Calculated properties

compound & space group & case & functional & remark & Q$_{vac}$ (equilibrium, from the most stable site) [eV] \\
\hline
hexagonal Zr & P6$_{3}$/mmc & Cd solute & RPBE on r2SCAN geometries & the same calculation in r2SCAN missed its lab check on differences between solutes & 2.73 \\
cubic W & Im$\bar{3}$m & Ca solute & PBEsol on r2SCAN geometries & the same calculation in r2SCAN missed its lab check on differences between solutes & 4.85 \\